DFT results

r²SCAN+rVV10 predicts that Be3SiAs2Se2 (Pmc21) has a magnetic moment per atom of 0.00 μ_B/atom.
DFT (r2SCAN) gives CoSbSe (Pbca) a magnetic moment per atom of 0.00 μ_B/atom.
DFT (r2SCAN) predicts that ordered AuIn1.5Ga0.5 (P-4m2) has a magnetic moment per atom of 0.00 μ_B/atom.
HSEsol predicts that BaY2ReN5 (I4/mcm) has a magnetic moment per atom of 0.00 μ_B/atom.
DFT (r2SCAN) predicts that Zn2In3Sn (P-4m2) has a magnetic moment per atom of 0.00 μ_B/atom.
DFT (r2SCAN) gives CuZnSe2 (P3m1) a magnetic moment per atom of 0.00 μ_B/atom.
vdW-DF3-opt2 gives Pt3TeSe3 (R3m) a magnetic moment per atom of 0.00 μ_B/atom.
DFT (PBEsol) predicts that CaThTa2O8 (C2) has a magnetic moment per atom of 0.00 μ_B/atom.